compound & case & functional & principal ¹⁴N hyperfine value (smallest in size) [MHz] & principal ¹⁴N hyperfine value (middle in size) [MHz] & principal ¹⁴N hyperfine value (largest in size) [MHz] & core-polarization part of the isotropic ¹⁴N hyperfine coupling [MHz] \\
\hline
hexagonal GaN & Rh substituting for Ga (Rh$_{Ga}$), charge -1, spin 3/2, about C3v symmetry, nucleus: N with 4 Ga at 1.95 to 1.96 Å, 3.24 Å from the atom with the most spin & HSE & 1.56 & 1.56 & 2.21 & -0.11 \\